Calculations on the (010) surface of Mo2AsP (Pmc21) (19.2 Å film) with LDA yield a density of states within about 0.2 eV of the Fermi energy of 0.639 states/eV per atom.
Calculations on yttrium on the zirconium site (YZr) (site 2 of 2) in ordered Hf0.25Zr0.75O2 (P-4m2, #115) (substituted fraction x = 1/12) with PBE yield an a-axis lattice constant of 3.632 Å, a lattice constant c of 10.54 Å, a mean dopant–neighbour distance over the 4 closest atoms of 2.256 Å and a relative variation of the volume per atom of 0.988 %.
With PET-OMAD-S (machine-learned potential), we obtain for a CuBiOTe(1 0 0) slab (P4/nmm, #129) (10.0 Å thick film) a surface energy per unit area of 0.45 J m-2.
Calculations on Ta2NbVO10 (Pm) with PBE yield a mixing energy relative to TaNbO5 and TaVO5 in the P2/m structure of 1.210 meV atom⁻¹.
Calculations on chlorine on the selenium site (ClSe) in a sheet of MoSSe (25% Cl doping) with r2SCAN (remark: doubtful) yield a calculated widest band gap in the vicinity of the Fermi level of 0.828 eV.
Calculations on ZrMoN2 (P-6m2, #187) with PBEsol yield an a-axis lattice constant of 2.940 Å, a lattice constant c of 5.824 Å, a mass density of 8.197 g cm⁻³, an average nearest-neighbor distance ⟨d_NN⟩ of 2.192 Å and a closest atom–atom distance of 2.145 Å.
Calculations on the neutral tantalum vacancy (VTa) in TaNbN (P4/nmm, #129) (24-atom supercell) with r2SCAN+SOC yield a density of states within about 0.4 eV of the Fermi energy of 0.626 states/eV per atom.
With HSE06@PBE, we obtain for ordered H2Cd0.5Zn0.5O2 (P2/m, #10) a calculated energy gap of 3.70 eV.